NiRuSe4 (P21/c, #14), calculated at 600 K by r²SCAN => phonon thermal conductivity in the a direction inside one 100 nm grain 3.7 W m⁻¹ K⁻¹, intragrain lattice thermal conductivity along b for a grain size of 100 nm 4.3 W m⁻¹ K⁻¹, lattice contribution to the thermal conductivity along c within one grain of size 100 nm 4.3 W m⁻¹ K⁻¹
AgAlF5 (Immm, #71) by r²SCAN (remark: has imaginary modes) => softest phonon mode frequency (negative if unstable) -122 1/cm, highest phonon frequency ω_max 736 1/cm, maximum ωLO(Γ) 736 1/cm
VAs2O7 (P21, #4) by r2SCAN+U => heat of formation -1.67 eV atom⁻¹
ferroelectric LiNbO3 (R3c) by r²SCAN => Kurtz–Perry effective second-harmonic generation coefficient dKP 13.5 pm/V, largest second-harmonic generation d coefficient for all-parallel polarisations 23.4 pm/V, nonlinear optical Miller delta δM 0.227 pm/V
Cu2ZnSnS4 (Pmn21), electrons by r2SCAN + spin-orbit coupling (remark: The undoped crystal's own electrons and holes change the coefficient by 10 μV/K or more up to 10¹⁸ per cm³ at 600 K and up to 10¹⁹ at 900 K, and the second set's often at heavier doping and lower temperature too. Those values hang on the gap, and on giving electrons and holes the same relaxation time. r2SCAN usually makes a gap too narrow. HSE06 gives these bands a gap of 1.22 eV) => 300 K Seebeck coefficient when doped to 1e+18 carriers per cubic centimeter -237 μV/K, 300 K Seebeck coefficient when doped to 1e+19 carriers per cubic centimeter -89 μV/K, 300 K Seebeck coefficient when doped to 1e+20 carriers per cubic centimeter -30 μV/K
ABW-type LiZnPO4·H2O by r²SCAN => specific heat capacity at constant volume cV (T = 298 K) 0.825 J/(g K)
GdSI (Pmmn, #59) by r2SCAN+rVV10 => specific heat capacity at constant volume cV (T = 298 K) 0.225 J/(g K)
CdBeS2 (Pmc21, #26), electron transport by HSE06 + spin-orbit coupling => 600 K Seebeck coefficient when doped to 1e+18 carriers per cubic centimeter -412 μV/K, 600 K Seebeck coefficient when doped to 1e+19 carriers per cubic centimeter -221 μV/K, 600 K Seebeck coefficient when doped to 1e+20 carriers per cubic centimeter -75 μV/K
ScCo2Si2 (I4/mmm, #139) by r²SCAN => maximum phonon energy 66 meV
Lu2MgS4 (Fd-3m, #227) by r²SCAN => electron Fröhlich coupling constant 1.39, conduction-band polaron binding energy 57 meV, e⁻ polaron eff. mass 0.57 mₑ, hole Fröhlich coupling constant 2.06, stabilisation energy of the hole polaron 85 meV, hole polaron effective mass 1.7 mₑ
CaPdTeO6 (P-31c, #163) by r²SCAN => phonon free energy at 50 K 73 meV per atom, phonon free energy at 100 K 72 meV per atom, phonon free energy at 200 K 65 meV per atom, phonon free energy at 298 K 50 meV per atom, phonon free energy at 600 K -28 meV per atom, phonon free energy at 1000 K -186 meV per atom
Zr2Si (I4/mcm, #140), calculated at 300 K by r²SCAN => wavenumber below which vibrational modes carry 50% of the heat current 92 1/cm, wavenumber below which vibrational modes carry 90% of the heat current 128 1/cm